## trigonal BePbSSe (No. 156)
TPSS results
remark: doubtful: it includes the strain energy of another functional's geometry
formation energy: -0.51 eV per atom

## NaCl-type zinc telluride
DFT-PBEsol results
formation energy: -0.16 eV per atom
lab value: ZnTe (F-43m): formation enthalpy = -117.57 kJ/mol

## Ge2InGaSe5 (P3m1)
rev-vdW-DF2 results
formation energy: -0.36 eV per atom

## trigonal Ba2SrTi3O9 (No. 164)
DFT-PBEsol results
formation energy: -3.23 eV per atom

## ScB5P6 (Amm2)
DFT (LDA) results
remark: doubtful: it includes the strain energy of another functional's geometry
formation energy: 0.23 eV per atom

## tetragonal CoAl3 (No. 136)
SevenNet-l3i5 (machine-learned potential) results
formation energy: -0.41 eV per atom
lab value: CoAl3 (phase not stated): formation enthalpy = -36.4 kcal/mol (298 K)

## tetragonal HfTi3O8 (No. 139)
DFT (LDA) results
remark: doubtful: it includes the strain energy of another functional's geometry
formation energy: -3.48 eV per atom

## tetragonal lead scandium tantalate (No. 123)
DFT (LDA) results
formation energy: -2.78 eV per atom

## rhombohedral Cd2Zn3S3Se2 (No. 160)
DFT-PBE results
formation energy: -0.67 eV per atom

## trigonal Al2B4N3As3 (No. 156)
DFT-r2SCAN results
remark: doubtful: it includes the strain energy of another functional's geometry
formation energy: 0.20 eV per atom

## GaP (Pa-3)
PET-OMat-S (machine-learned potential) results
formation energy: -0.25 eV per atom
lab value: GaP (F-43m): formation enthalpy = -101 kJ/mol

## monoclinic HZO (No. 7)
DFT-PBEsol results
formation energy: -3.61 eV per atom

## In2Ga2P3Sb (Amm2)
DFT-PBEsol results
formation energy: -0.18 eV per atom

## cubic perovskite CaSnO3 (Pm-3m)
DFT-PBEsol results
formation energy: -2.00 eV per atom

## hexagonal lead sulfide (No. 186)
DFT-PBEsol results
remark: doubtful: it includes the strain energy of another functional's geometry
formation energy: -0.50 eV per atom
lab value: PbS (Fm-3m): formation enthalpy = -100 kJ/mol (298 K)

## trigonal SnHfS2Se2 (No. 164)
PBE+D3(BJ) results
formation energy: -0.93 eV per atom

## RbV8O16 (P-1)
PBE+U results
formation energy: -2.48 eV per atom

## rhombohedral HfSiC2 (No. 160)
DFT-PBE results
formation energy: -0.06 eV per atom

## orthorhombic Cr2OSeI2 (No. 25)
rev-vdW-DF2 results
formation energy: -0.71 eV per atom

## monoclinic Ge3Si (No. 12)
PET-MAD-S 1.6 (machine-learned potential) results
formation energy: 0.02 eV per atom

## laurite (ruthenium disulfide)
PBE+D3(BJ) results
formation energy: -0.76 eV per atom
lab value: formation enthalpy = -49.2 kcal/mol, or -0.711 eV/atom (298 K)

## TiZrBi2Br2, nanosheet
DFT-PBEsol results
formation energy: -0.63 eV per atom

## trigonal SnPtS4 (No. 164)
MACE-MPA-0+D3(BJ) (machine-learned potential) results
formation energy: -0.50 eV per atom

## tetragonal Sr2GaNbN4 (No. 99)
PET-OMat-S (machine-learned potential) results
formation energy: -0.79 eV per atom